{"formula": "interstitial H near the interface of amorphous La2O3 on amorphous SiO2", "case": "4.2 Å into the amorphous SiO2 from interface 1, bonded to 1 O at charge +1, bonded to 1 Si at charge -1", "xc": "TASK", "remark": "one site in one model; a metastable level in HSE06; its depth differs with its charge; the same calculation in HSE06 missed its lab check", "Fermi level above the amorphous La2O3 VBM at which charge states 0 and -1 have equal formation energy [eV]": 1.72}